Calculated properties

TASK predicts that a (11-20)-oriented KRhSe2 surface (space group R-3m) (9.6-Å-thick slab) has an E_vac − E_VBM of 3.37 eV. mBEEF gives a S_O center in CaCu3O4 (space group Cmmm) (25% S substitution) (remark: doubtful: the moment doesn't fit the electron count, so bands are partly filled on this k-mesh) a net spin magnetic moment per cell of 0.639 Bohr magnetons and a max. atomic spin moment ms of 0.398 Bohr magnetons. r2SCAN+D3(BJ)-ATM predicts that Se substituting for O in Y3InO (space group P63/mmc) (1 in 6) has a substitutional energy of 4.37 eV. r2SCAN predicts that a Zn_Ta center in rhombohedral Ba2BiTaO6 (1 out of 4) has a cell length a of 6.019 Å, a cell length c of 14.68 Å, an average distance from the impurity site to the 6 nearest atoms of 2.090 Å and a change in average atomic volume of -2.715 %. PBEsol gives a (101)-oriented CoAg2Cu2 surface (space group I4/mmm) (8.1-Å-thick slab) a vacuum work function of 4.52 eV. r2SCAN predicts that a Si_Zn center in LN-type ZnTiO3 (1 out of 8) (remark: doubtful: two programs disagree under PBEsol) has a net spin magnetic moment per cell of 2 Bohr magnetons and a max. atomic spin moment ms of 0.291 Bohr magnetons. PBEsol gives a Bi_Ge center in CdSnGeO4 (space group Pmc2_1) (1 out of 4) a cell length a of 3.209 Å, a cell length b of 9.757 Å, a cell length c of 6.042 Å, an average distance from the impurity site to the 3 nearest atoms of 2.265 Å and a change in average atomic volume of 3.349 %. PBEsol predicts that Bi substituting for Ta (site 2 of 2) in Ta2WMoN4 (space group P2/m) (1 in 8) has a D(E) averaged from about 0.4 eV below to about 0.4 eV above EF of 0.396 states/eV per atom. optB88-vdW predicts that NbW3Mo2 (space group P4/mmm) has a D(E) averaged from about 0.4 eV below to about 0.4 eV above EF of 0.495 states/eV per atom. r2SCAN+rVV10 predicts that AuZnGe (space group F-43m) has a D(E) averaged from about 0.4 eV below to about 0.4 eV above EF of 0.262 states/eV per atom. SG4 gives Au substituting for Pt in Zr4PtCu (space group P4/mmm) (1 in 4) a D(E) averaged from about 0.4 eV below to about 0.4 eV above EF of 0.726 states/eV per atom. r2SCAN+SOC predicts that a neutral Zr interstitial in Hf2ZrN (space group Pnna) (32-atom cell, from the pure elements) (remark: doubtful: it includes the strain energy of another functional's geometry) has a formation energy of 4.39 eV.